Calculated properties

HSE06 ΔSCF on r2SCAN geometries predicts that the (Te_Si–Bi_Si) defect complex in diamond cubic Si in Fd-3m, No. 227 (charge +1, atom: Bi with 3 Si at 2.63 Å and 1 Te at 3.23 Å, part of the defect) (remark: such values missed their lab check, which had only other elements; one k-point can split like atoms by about 0.3 eV; the frozen core may make Bi's shifts too large) has a core-level Bi 4f binding-energy shift (relative to Bi on Si's site at charge +1) of -0.75 eV.